First-principles data

rev-vdW-DF2 predicts that Cs2ZrI6 (space group Fm-3m) has a volume of 43 Å³/atom.

PBE gives ScTi2Nb (space group Fm-3m) a volume of 19 Å³/atom.

r2SCAN predicts that Al5C3N (space group P63/mmc) has a net magnetic moment of 0.0 μB/atom.

r²SCAN+U predicts that K2AgMoF6 (space group Fm-3m) (remark: the magnetic order is undecided) has a largest atomic moment of 1.73 μB, a magnetisation of 0.20 T and a lead of parallel spins over the best other order of 0.0 meV per magnetic atom.

r2SCAN gives KGd(CO3)2 (space group C2/c) (remark: the magnetic order is undecided) a net magnetic moment of 0.0 μB/atom.

r²SCAN+U predicts that ZnFeGe2O6 (space group C2/c) has a volume of 11 Å³/atom.

PBE predicts that VFeSb (space group P-3m1) has a formation energy of 0.1 eV/atom.

r²SCAN+rVV10 predicts that Bi2SeS2 (space group R-3m) has a formation energy of -0.4 eV/atom.